| crystal | space group | theory | enthalpy of formation [eV/atom] | observed |
|---|---|---|---|---|
| TmSiO | R-3m | r2SCAN | -2.43 | - |
| Pt5Zn4Ga | Cmmm | optB86b-vdW | -0.57 | - |
| 4H-tin disulfide | - | HSE06+D3 | -0.52 | SnS2 (P-3m1): formation enthalpy -153.6 kJ/mol (298 K) |
| Cu$_{2}$MgO$_{4}$ | I4$_{1}$/a | r²SCAN+U | -1.37 | - |
| Mg$_{3}$VS$_{4}$ | R-3m | r²SCAN+rVV10 | -1.57 | - |
| La2(SeO3)2(SeO4) | C2/c | r2SCAN | -1.93 | - |
| BaLaThAu$_{3}$Bi$_{4}$ | Cc | r2SCAN | -0.83 | - |
| Ni$_{3}$Be$_{2}$Si$_{2}$ | R3m | r2SCAN | -0.46 | - |
| SrCaCr(PO4)2 | P-1 | r²SCAN+U | -2.92 | - |
| V$_{2}$Mo$_{3}$ | R-3m | r2SCAN | -0.14 | - |
| MgW$_{6}$O$_{12}$ | R-3 | r2SCAN | -2.12 | - |
| LiAgGa2Se4 | I-4 | r2SCAN | -0.80 | - |